Task: estimate the SevenNet-0 (machine-learned potential) result for N4 Ru1 Ti1 W2 (#164) (remark: without LO-TO splitting).
Answer: highest Γ-point phonon frequency 624 1/cm